When the (O_P + H_i) complex in cubic indium phosphide [F-43m, #216] (charge +1, spin 1/2, about C3v symmetry, nucleus: P with 4 In at 2.55 to 2.56 Å, 8.11 Å from the atom with the most spin, mean of 3 alike) is calculated with r2SCAN on HSE06 geometries (remark: this charge is never the stable one; the isotropic part lacks core polarization), the isotropic ³¹P hyperfine coupling a is 32.8 MHz and the axial ³¹P hyperfine coupling b (A∥ = a + 2b) is 4.98 MHz.

We ran r2SCAN on HSE06 geometries on the (S_P + S_P) complex in zinc blende gallium phosphide (charge +1, spin 1/2, about C2v symmetry, nucleus: P with 4 Ga at 2.35 to 2.39 Å, 2.39 Å from the atom with the most spin, mean of 2 alike) (remark: this charge is never the stable one; the isotropic part lacks core polarization) and found that its isotropic ³¹P hyperfine coupling a is 123 MHz and its axial ³¹P hyperfine coupling b (A∥ = a + 2b) is 17.0 MHz.